First-principles data

| Formula | Case | Method | Remark | Result |
|---|---|---|---|---|
| polar orthorhombic (Pca21) HfO$_2$ | (011) layer biaxially strained by +3% | LDA | not checked against measurements | lattice constant a 5.338 Å; b-axis lattice parameter 4.986 Å; unit-cell dimension along the c axis 5.024 Å |
| rock salt AlN with Y on 41.7% of the cation sites | stress-free, one quasi-random Al28Y20N48 cell | r2SCAN+rVV10 | not checked against measurements | lattice constant a 4.537 Å |
| zincblende AlN with 50% Er cation substitution | σ = 0, single SQS configuration, Al$_{24}$Er$_{24}$N$_{48}$ | r²SCAN | not checked against measurements | lattice constant a 4.781 Å |
| polar orthorhombic (Pca21) ZrO2 with La on 12.5% of the cation sites, Ge on 6.25% of the cation sites and compensating vacancies on 3.12% of the O sites | stress-free, one quasi-random Zr26La4Ge2O62 cell | r²SCAN | not checked against measurements; the polar phase is strongly distorted; a more distorted form of the stress-free polar phase is lower | lattice constant a 5.349 Å; b-axis lattice parameter 5.154 Å; unit-cell dimension along the c axis 5.174 Å |
| AlN with 33.3% cation-site Sc doping in the layered-hexagonal (h-BN-type) phase, layers held planar | epitaxial constraint: wurtzite-phase (0001), biaxial strain -1%, single quasirandom configuration, Al$_{32}$Sc$_{16}$N$_{48}$ | r2SCAN+rVV10 | not checked against measurements | lattice constant a 3.229 Å; unit-cell dimension along the c axis 4.530 Å |
| polar orthorhombic (Pca21) Hf$_{0.5}$Zr$_{0.5}$O$_2$ | (101) epitaxial film, -2% biaxial strain, alloy modeled by one Hf$_{16}$Zr$_{16}$O$_{64}$ SQS | LDA | not checked against measurements | lattice constant a 5.198 Å; b-axis lattice parameter 4.897 Å; unit-cell dimension along the c axis 5.005 Å |
| polar orthorhombic (Pca21) Hf0.5Zr0.5O2 with Sr on 6.25% of the cation sites and compensating vacancies on 3.12% of the O sites | (001) film at 0% biaxial strain, one quasi-random Hf15Zr15Sr2O62 cell | PBEsol | not checked against measurements | lattice constant a 5.266 Å; b-axis lattice parameter 5.040 Å; unit-cell dimension along the c axis 5.107 Å |
| Al$_{0.67}$Sc$_{0.33}$N with 16.7% cation-site La doping in the layered-hexagonal (h-BN-type) phase, layers held planar | σ = 0, single SQS configuration, Al$_{24}$Sc$_{16}$La$_8$N$_{48}$ | LDA | not checked against measurements | lattice constant a 3.592 Å; unit-cell dimension along the c axis 4.422 Å |